Crystal & Symmetry & Method & Remark & Formation energy from the elements [eV atom⁻¹] \\
\hline
BaSrHf2O6 & P4/mmm & PBE & - & -3.4 \\
potassium tetrafluoroferrate(III) & Cmcm, orthorhombic & PBE+U & - & -2.9 \\
BaSrCrO$_3$ & Imm2, orthorhombic & PBEsol & not the ground state & -2.3 \\
Ta$_4$FeS$_8$ & F$\bar{4}$3m, cubic & PBEsol & - & -1.0 \\
AuGa3 & P63/mmc & PBE+D3(BJ) & - & 0.0 \\
ordered Ge$_{1.25}$Si$_{0.75}$C & Pm, monoclinic & PET-OMat-S (machine-learned potential) & - & 0.4 \\
TiRu$_3$CN$_3$ & P3m1, trigonal & PBE & - & 0.2 \\
In$_2$Ca$_2$AsSb & P4mm, tetragonal & r2SCAN & doubtful: it includes the strain energy of another functional's geometry & -0.7 \\